Calculated properties

1. HfCoNiSi3 [R3m], at 2 gigapascals: hybrid DFT (HSE06) calculated E_g 0.00 eV
2. Li4HF3 [Pm-3m], +2.25% [110]/[001] shear strain: TM total energy per atom referenced to zero strain 0.745 meV per atom, shear stress 1.381 GPa
3. ScAgTe2 [P-42_1m]: TM heat of formation -0.79 eV atom⁻¹
4. Ge3H12GaN [R3m]: vdW-DF2 heat of formation 0.13 eV atom⁻¹
5. Al4P3As [I-42m]: HLE16 electron band mass 0.39 m_e
6. Rb2AgF5 [P4/mmm]: PBEsol+D3(BJ) density of electronic states g(E) within roughly 0.2 eV on either side of the Fermi level 0.659 states/eV per atom
7. CaIrAu [Imma]: hybrid DFT (HSE06) calculated E_g 0.00 eV
8. Sc2Ni4BCSi2 [Amm2]: DFT (r2SCAN) (remark: without LO-TO splitting) ω_max(Γ) 608 1/cm
9. Pb4CdHgS4Se2 [P1]: WC directionally averaged hole effective mass (harmonic mean) 0.409 m_e
10. ZrScFePd [I4/mmm]: DFT-PBEsol heat of formation -0.50 eV atom⁻¹
11. Zn2GeO4 [Imma], lattice fixed to that of Zn2SiO4: DFT (r2SCAN) average nearest-neighbor distance 1.842 Å, average Ge-site bond length (4 nearest neighbors) 1.750 Å
12. In6Sb2SeS3 [Amm2]: DFT (r2SCAN) V/N 25.0 A^3/atom
13. Fr2MoCuI6 [Fm-3m], at 1.5 gigapascals: PBEsol+U (remark: not the ground state) V/N 34.2 A^3/atom
14. Ga3Al2P2Sb3 [R3m], +4.5% shear strain between [11-20] and [1-100]: DFT (r2SCAN) softest optical mode frequency at q = 0 (negative if unstable) 37.31 1/cm
15. Be2Zn2Se3Te [R3m]: PET-OMAD-S (machine-learned potential) elastic tensor component C44 28.66 GPa, Voigt-Reuss-Hill Poisson ratio ν_VRH 0.287, polycrystalline longitudinal sound velocity 4.543 km s⁻¹, speed of sound (shear waves, polycrystal) 2.483 km s⁻¹, elastic Debye temperature θ_D 299.2 K
16. CdZnTe2 [Pmm2], -2% isotropic strain within the (001) plane: GW (G₀W₀@r²SCAN) calculated direct band gap 1.907 eV
17. LuScB2O6 [R-3]: PET-OMat-S (machine-learned potential) V/N 10.8 A^3/atom
18. Ta2HfNbC2 [P-1]: SevenNet-l3i5 (machine-learned potential) V/N 14.7 A^3/atom
19. BaAu2Zn2 [I4/mmm]: WC calculated E_g 0.00 eV
20. Cd2Mg2SeTe3 [P3m1], +4.5% [1-100]/[11-20] shear strain: DFT (r2SCAN) (remark: without LO-TO splitting) ω_max(Γ) 274 1/cm
21. Nb2S5 [C2/m]: DFT (r2SCAN) (remark: doubtful: it relaxed to a cell whose proportions differ from the given one's by over 8%; without LO-TO splitting) ω_max(Γ) 556 1/cm
22. Sn5Ge2Si3 [Imm2], -1.6% isotropic strain within the (100) plane: DFT (r2SCAN) density of electronic states g(E) within roughly 0.2 eV on either side of the Fermi level 0.085 states/eV per atom, total energy per atom referenced to zero strain 5.010 meV per atom, mean in-plane stress σ_∥ (positive = tensile) -1.827 GPa
23. PtNiSi [P3m1], under uniaxial strain of +3.6% in the [1-100] direction: MACE-MPA-0 (machine-learned potential) V/N 13.8 A^3/atom
24. In5C3N [P6_3mc]: DFT-PBEsol V/N 16.5 A^3/atom